{"compound": "Ag1 Al4 Cu2(100) surface", "space_group": "I4mm, No. 107", "system": "5.5 Å film", "method": "DFT-PBEsol", "remark": "doubtful: the cells may differ in a second way, such as a distortion that only some of them made, so their differences needn't come from the stated change", "mean distance to the nearest neighbour [Å]": 2.519, "distance between the film's outermost nuclei [Å]": 5.563}
{"compound": "CoSeS", "space_group": "P213", "system": "(001) surface, 5.6 Å film", "method": "PBEsol+DMFT", "largest lasting moment of a d shell in the paramagnet [μB]": 1.069, "largest instantaneous moment of a d shell [μB]": 1.519}